## (001)-oriented Au2 Pd1 surface (space group Cmcm), 8.2 Å film
PET-OMat-S (machine-learned potential) results
surface formation energy: 1.1 J m⁻²

## (11-20)-oriented Ge2 Pb1 Si1 surface (space group R3m), 8.3 Å film
GGA-PBE results
remark: doubtful: it includes the strain energy of another functional's geometry
surface formation energy: 0.5 J m⁻²

## (11-20)-oriented In1 Li1 Te2 surface (space group P3m1), 4.5 Å film
PBE+D3(BJ) results
remark: doubtful: it includes the strain energy of another functional's geometry
surface formation energy: 0.3 J m⁻²

## (110)-oriented B1 C2 N1 surface (space group P222_1), 10.2 Å film
MACE-MPA-0 (machine-learned potential) results
surface formation energy: 2.1 J m⁻²

## niningerite (MgS), (110) face, 20.1 Å film
GGA-PBEsol results
surface formation energy: 1.0 J m⁻²

## (11-20)-oriented CuPt-type In0.5Ga0.5As surface, 8.3 Å film
PET-OMat-S+D3(BJ) (machine-learned potential) results
surface formation energy: 0.7 J m⁻²

## (11-20)-oriented Cr1 Cu1 S2 surface (space group R3m), 3.5 Å film
GGA-PBEsol results
surface formation energy: 0.6 J m⁻²

## (010)-oriented Si1 Ti1 surface (space group Cmmm), 10.3 Å film
SCAN results
remark: doubtful: it includes the strain energy of another functional's geometry
surface formation energy: 1.2 J m⁻²

## Cs2TeCl6 (space group Fm-3m), (111) surface, 5.8 Å film
PET-MAD-S 1.6 (machine-learned potential) results
surface formation energy: 0.1 J m⁻²

## (11-20)-oriented As1 B2 Sb1 surface (space group R3m), 7.2 Å film
revTPSS results
remark: doubtful: it includes the strain energy of another functional's geometry
surface formation energy: 1.2 J m⁻²

## (11-20)-oriented Br2 I1 Tl3 surface (space group P-6m2), 9.1 Å film
GGA-PBEsol results
surface formation energy: 0.1 J m⁻²

## MgO (space group Fm-3m), (110) surface, 4.5 Å film
r2SCAN+rVV10 results
remark: doubtful: it includes the strain energy of another functional's geometry
surface formation energy: 2.8 J m⁻²
observed: MgO (Fm-3m): mean surface energy = 1 J/m² (298 K, in vacuum or inert gas)

## (111)-oriented body-centered cubic Mo surface, 8.1 Å film
GGA-PBEsol results
surface formation energy: 3.4 J m⁻²
observed: Mo (bcc, Im-3m): mean surface energy = 2.2 J/m²

## (10-10)-oriented Cu1 Ni1 Sb2 surface (space group P-3m1), 10.5 Å film
PET-OMat-S (machine-learned potential) results
surface formation energy: 0.7 J m⁻²

## (001)-oriented FeB-type HfSi surface (space group Pnma), 10.4 Å film
WC results
remark: doubtful: it includes the strain energy of another functional's geometry
surface formation energy: 2.6 J m⁻²

## HfC (space group P63/mmc), (0001) surface, 11.6 Å film
WC results
remark: doubtful: it includes the strain energy of another functional's geometry
surface formation energy: 1.8 J m⁻²
observed: HfC (phase not stated): mean surface energy = 2.13 J/m² (1723 K, multiphase equilibrium)

## (10-10)-oriented ordered Mg0.5Zn0.5Se surface (space group P6_3mc), 10.8 Å film
DFT-LDA results
surface formation energy: 0.6 J m⁻²

## C54 TiSi2 (space group Fddd), (001) surface, 12.7 Å film
PET-MAD-S 1.6 (machine-learned potential) results
surface formation energy: 1.9 J m⁻²

## (110)-oriented Co2 Fe5 Ni3 surface (space group P2/m), 6.4 Å film
GGA-PBEsol results
surface formation energy: 2.9 J m⁻²

## (100)-oriented Nb1 O4 V1 surface (space group P-42_1m), 7.0 Å film
CHGNet 0.3.0 (machine-learned potential) results
surface formation energy: 0.7 J m⁻²

## (10-10)-oriented O1-LiTiS2 surface, 14.7 Å film
GGA-PBE results
remark: doubtful: it includes the strain energy of another functional's geometry
surface formation energy: 0.6 J m⁻²

## (001)-oriented rock-salt SnTe surface, 15.7 Å film
WC results
remark: doubtful: it includes the strain energy of another functional's geometry
surface formation energy: 0.3 J m⁻²

## (010)-oriented Ge1 Se1 Sn2 Te2 surface (space group P2_1/m), 4.3 Å film
GGA-PBE results
surface formation energy: 0.1 J m⁻²

## (10-10)-oriented Cu1 Sb1 Ti1 surface (space group P6_3/mmc), 7.8 Å film
WC results
remark: doubtful: it includes the strain energy of another functional's geometry
surface formation energy: 1.0 J m⁻²